Calculated properties

PBE0-D3(BJ)//ωB97X-D3(BJ) run on gas-phase dissociative ionization e⁻ + SiPh → Si + Ph⁺ + 2 e⁻ (remark: not checked against measurements) finished: reaction threshold energy from thermochemistry at 0 K = 11.78 eV
r²SCAN-D4//ωB97X-D3(BJ) run on the gas-phase dissociative ionization e⁻ + Cu(acac) → Cu⁺ + acac + 2 e⁻, acac: acetylacetonato (remark: not checked against measurements) finished: reaction threshold energy from thermochemistry at 0 K = 11.75 eV
r²SCAN-D4//ωB97X-D3(BJ) run on gas-phase electron-impact dissociative ionization IrFCl3 + e⁻ → Cl⁺ + IrFCl2 + 2e⁻ (remark: not checked against measurements) finished: reaction threshold energy from thermochemistry at 0 K = 15.87 eV
CCSD(T)//ωB97X-D3(BJ) run on gas-phase ion-pair formation e⁻ + Si(allyl)H3 → SiH3⁻ + allyl⁺ + e⁻ (remark: not checked against measurements) finished: reaction threshold energy from thermochemistry at 0 K = 9.78 eV
PBE0-D3(BJ)//ωB97X-D3(BJ) run on gas-phase dissociative electron attachment e⁻ + RuCpH(CO) → RuCp(CO)⁻ + H (remark: not checked against measurements) finished: reaction threshold energy from thermochemistry at 0 K = 1.68 eV
ωB97M-V//ωB97X-D3(BJ) run on the gas-phase dissociative ionization e⁻ + Sb(OH) → Sb + OH⁺ + 2 e⁻ (remark: not checked against measurements) finished: reaction threshold energy from thermochemistry at 0 K = 16.03 eV
CCSD(T)//ωB97X-D3(BJ) run on gas-phase ion-pair formation e⁻ + InMe(OH) → InMe⁺ + OH⁻ + e⁻ (remark: not checked against measurements) finished: reaction threshold energy from thermochemistry at 0 K = 8.07 eV
PBE0-D3(BJ)//ωB97X-D3(BJ) run on electron-impact dissociative attachment of GeH2(PH3) gas forming GeH(PH3) and H⁻ (remark: not checked against measurements) finished: reaction threshold energy from thermochemistry at 0 K = 2.22 eV
PBE0-D3(BJ)//ωB97X-D3(BJ) run on gas-phase dissociative ionization e⁻ + GaMe2 → GaMe + CH3⁺ + 2 e⁻ (remark: not checked against measurements) finished: reaction threshold energy from thermochemistry at 0 K = 11.44 eV
CCSD(T)//ωB97X-D3(BJ) run on gas-phase DEA reaction SnF2Cl + e⁻ → SnF2⁻ + Cl (remark: not checked against measurements) finished: reaction threshold energy from thermochemistry at 0 K = 0.44 eV
r²SCAN-D4//ωB97X-D3(BJ) run on gas-phase dissociative ionization e⁻ + C6H5Br → C6H4Br (SMILES Brc1[c]cccc1) + H⁺ + 2 e⁻, parent molecule: bromobenzene finished: reaction threshold energy from thermochemistry at 0 K = 18.22 eV
CCSD(T)//ωB97X-D3(BJ) run on the gas-phase dissociative ionization e⁻ + WO(NMe2) → WO + NMe2⁺ + 2 e⁻ (remark: not checked against measurements; a ground state's spin is unsure; the ion is taken intact, though it has a lower isomer) finished: reaction threshold energy from thermochemistry at 0 K = 12.39 eV
PBE0-D3(BJ)//ωB97X-D3(BJ) run on gas-phase dissociative ionization e⁻ + WF5(OSiMe3) → WF5 + OSiMe3⁺ (rearranged) + 2 e⁻ (remark: not checked against measurements) finished: reaction threshold energy from thermochemistry at 0 K = 10.67 eV
PBE0-D3(BJ)//ωB97X-D3(BJ) run on gas-phase dissociative electron attachment e⁻ + GaEtCl → GaCl⁻ + C2H5 (remark: not checked against measurements) finished: reaction threshold energy from thermochemistry at 0 K = 0.45 eV
PBE0-D3(BJ)//ωB97X-D3(BJ) run on reaction BHI(g) + e⁻ → BH⁺(g) + I(g) + 2e⁻ (remark: not checked against measurements) finished: reaction threshold energy from thermochemistry at 0 K = 12.73 eV
B2GP-PLYP-D3(BJ)//ωB97X-D3(BJ) run on the gas-phase dissociative ionization e⁻ + Zr(OMe)4(OH2) → Zr(OMe)4⁺ + H2O + 2 e⁻ (remark: not checked against measurements) finished: reaction threshold energy from thermochemistry at 0 K = 9.42 eV